Calculated properties

theta-alumina, Ge_O center (site 2 of 3), 1 out of 36 by DFT-LDA (remark: doubtful: it includes the strain energy of another functional's geometry) => substitution energy 12.6 eV
Mo3GeSi5 (010) (Imm2, No. 44), d_slab = 9.6 Å by GGA-PBEsol => workfunction 4.8 eV
Sc6NbO12 (R-3), neutral O interstitial, 38-atom cell, from the pure elements by TM (remark: doubtful: it includes the strain energy of another functional's geometry) => E_f 0.7 eV
Y3Au4Si4 (Immm, No. 71), Ag_Au center (3-fold site), 12.5% Ag doping by v2-sregTM => DOS within ~0.4 eV of EF 0.383 states/eV per atom
LaScZn8Ga4 (C2/m, No. 12) by GGA-PBEsol => DOS within ~0.4 eV of EF 0.310 states/eV per atom, energy of mixing ΔE_mix (reference states: ScZn4Ga2 and LaZn4Ga2, both in space group Cmmm) 13.25 meV/atom
Pb4SnSSe4 (R3m), (11-20) surface, 6.4 Å film by HSE06 hybrid DFT => E_vac − E_VBM 4.7 eV
In5Al2N3As4 (R3m), Zn substituting for In (site 5 of 5), 1 in 15 by r2SCAN meta-GGA => length of lattice vector a 3.847 Å, lattice constant c 67.35 Å, average distance from the dopant atom to the nearest neighboring atom 1.941 Å, per-atom volume change ΔV/V0 -1.785 %
Ta6WCo5 (Immm, No. 71) by GGA-PBEsol (remark: not the ground state) => E_form -0.1 eV per atom
Ag2AuIn (11-20) (P3m1, No. 156), d_slab = 4.5 Å by GGA-PBEsol (remark: doubtful) => DOS within ~0.2 eV of EF 0.470 states/eV per atom
HfGaAl (P4/nmm) by r2SCAN+D3(BJ)-ATM => E_form -0.5 eV per atom
CoPt2Ni3 (P-3m1, No. 164) by r2SCAN meta-GGA => E_form 0.0 eV per atom
half-Heusler ErAuSn (110), d_slab = 4.7 Å by r2SCAN meta-GGA => surface formation energy 1.2 J m⁻²